DFT results

crystal; symmetry; system; method; remark; result; experiment
LaSc2BiO6; #146; neutral v_O (3-fold site), 30-atom cell, chemical potentials of the pure elements; revPBE; doubtful: it includes the strain energy of another functional's geometry; defect formation energy 4.61 eV; -
PtPd3Ge2Si2; #6; -; LDA; -; "unit cell dimension a 5.586 angstrom; b lattice parameter 3.554 angstrom; cell length c 6.060 angstrom; interaxial angle β in the conventional cell 90.21 °"; -
CrMnAlSb; #4; -; r²SCAN+rVV10; -; "DOS near EF (about ±0.2 eV) 0.548 states/eV per atom; spin polarisation in the vicinity of the Fermi level -68.35 %; largest single-site spin moment (m_max) 2.936 μB"; -
TiNbSi4; #22; (110) surface, 4.1 Å slab; GGA-PBEsol; doubtful; DOS near EF (about ±0.2 eV) 0.740 states/eV per atom; -
TiTaC; #160; -; PET-OMat-S (machine-learned potential); without LO-TO splitting; highest phonon wavenumber at q = 0 (without LO–TO splitting) 655 1/cm; -
Fe2Co3Ni3; #69; -; GGA-PBEsol; -; "DOS near EF (about ±0.4 eV) 0.910 states/eV per atom; spin polarisation in the vicinity of the Fermi level -44.72 %; largest single-site spin moment (m_max) 2.654 μB"; -
In2AlGaO6; R3; -; GGA-PBEsol; -; E_f -2.07 eV atom⁻¹; -
ZnAl6; #166; Fe_Al (site 1 of 3), substitution level 1/24; GGA-PBE; -; "DOS near EF (about ±0.4 eV) 0.421 states/eV per atom; spin polarisation in the vicinity of the Fermi level -9.49 %; total spin moment per cell 1.656 μB; largest single-site spin moment (m_max) 1.779 μB"; -
PdNiGeSi; P21/m; (010) surface, 6.9 Å film; r²SCAN; -; DOS near EF (about ±0.2 eV) 0.446 states/eV per atom; -
Pt3Ga7; Im-3m; neutral Pt vacancy, 40-atom cell, Pt-rich; PET-OMAD-S (machine-learned potential); -; defect formation energy 2.40 eV; -
MnP-type CoP; -; (100) surface, 7.5 Å slab; r²SCAN; -; "average nearest-neighbor distance 2.177 angstrom; height difference between the highest and lowest nuclei in the film 6.812 angstrom; shortest nearest-neighbor distance 2.140 angstrom"; -
ZrBrCl; #129; -; GGA-PBE; -; E_f -0.87 eV atom⁻¹; -
zinc-blende BP; #216; (110) surface, 8.0 Å slab; GGA-PBEsol; -; "average nearest-neighbor distance 1.920 angstrom; height difference between the highest and lowest nuclei in the film 6.688 angstrom; shortest nearest-neighbor distance 1.892 angstrom"; -
InGaS2; #186; isolated sheet, 2-layer stack; HSE06@PBE; doubtful; ionization potential (IP) 6.20 eV; -
Pt3S2Se4; P-3m1; Al substituting for Pt (next to 6 Se), 1 in 12; PBE+D3(BJ); -; DOS near EF (about ±0.4 eV) 0.190 states/eV per atom; -
MnAs; #62; -; GGA-PBE; -; net spin moment 0.81 μ_B/atom; MnAs (NiAs type, P63/mmc): saturation moment per atom = 1.7 μB (extrapolated to 0 K, magnetization)
HfTa2C3; #164; neutral v_Hf, periodic cell with 24 atoms; LDA; -; DOS near EF (about ±0.4 eV) 0.266 states/eV per atom; -
willemite-II Si3N4; #220; neutral Li_i, 28-atom cell, N-rich growth conditions; GGA-PBEsol; -; defect formation energy 4.13 eV; -
MgTiO3; #12; -; r²SCAN; -; E_f -3.23 eV atom⁻¹; MgTiO3 (geikielite, rhombohedral, R-3): formation enthalpy = -1573 kJ/mol (298 K)
hcp Ag; -; (0001) surface, 4.7 Å slab; LDA; -; DOS near EF (about ±0.2 eV) 0.288 states/eV per atom; -
Hf3Zr2N5; #166; neutral v_Zr, 30-atom cell, chemical potentials of the pure elements; r²SCAN; -; defect formation energy 2.14 eV; -
HfTi2C3; #164; W_Ti, dopant: W, 25%; PW91; -; DOS near EF (about ±0.4 eV) 0.222 states/eV per atom; -
TlTiAsSe5; P-1; -; GGA-PBE; -; volume per atom 30.9 Å³ per atom; -
hcp Ir; #194; -; GGA-PBEsol; -; "unit cell dimension a 2.722 angstrom; cell length c 4.412 angstrom"; -